non-crystalline InGaZnO4 formed by cooling at 270 kelvin per picosecond, O atom (neighbours Zn at 1.89 Å (which has 4 O), Zn at 1.94 Å (4 O), Zn at 2.12 Å (5 O), In at 2.14 Å (5 O)), quenched structure 4, no defects, broadening of 1 eV, energy axis shifted so the ZnO peak matches experiment by LAK with a full core hole on r2SCAN geometries (remark: not checked against measurements; a learned potential made the glass) → O K-edge XAS peak cross-section (1st of 2 peaks) 0.71 Mb, peak absorption cross section at the oxygen K edge (2nd peak out of 2) 0.91 Mb